Calculated properties

- a Ga vacancy with added H near the interface of Al2SiO5 on GaN(0001), 3.5 Å into the GaN from interface 1, the Ga face, (0001), of GaN against Al2SiO5: HSE (remark: one site in one model; shallow levels aren't counted; the defect moves or rebonds away from this site; includes a wider rearrangement of the stack; a more oxidized form may be more stable) charge state with minimum formation energy at the GaN VBM 4 e, charge state with the lowest formation energy for E_F at the CBM of GaN -2 e
- Ga on Si's site near the interface of Si3N4 on the polar faces of GaN, 0.8 Å into the amorphous Si3N4 from interface 2, the N face, (000-1), of GaN against Si3N4, at a site bonded to 4 N: HSE (remark: one site in one model; shallow levels aren't counted) charge state with minimum formation energy at the GaN VBM 0.00 e, charge state with the lowest formation energy for E_F at the CBM of GaN -1 e
- N-vacancy defect near the interface between Al2O3 and GaN(0001), distance from interface 2 0.9 Å, within GaN, (000-1) N-face in contact with Al2O3: r²SCAN (remark: one site in one model; shallow levels aren't counted; a lower state of another sort isn't counted) charge state with minimum formation energy at the GaN VBM 3 e, charge state with the lowest formation energy for E_F at the CBM of GaN 1 e
- an O vacancy near the interface of SiO2 on GaN(1-100), 3.9 Å into the amorphous SiO2 from interface 1, at a site bonded to 2 Si: TASK (remark: one site in one model; shallow levels aren't counted) charge state with minimum formation energy at the GaN VBM 2 e, charge state with the lowest formation energy for E_F at the CBM of GaN 0.00 e
- C_N near the interface of pseudomorphic Al0.25Ga0.75N on GaN(0001), distance from interface 1 4.2 Å, within GaN, (0001) Ga-face in contact with Al0.25Ga0.75N: HISS (remark: one site in one model; shallow levels aren't counted) charge state with minimum formation energy at the GaN VBM 1 e, charge state with the lowest formation energy for E_F at the CBM of GaN -1 e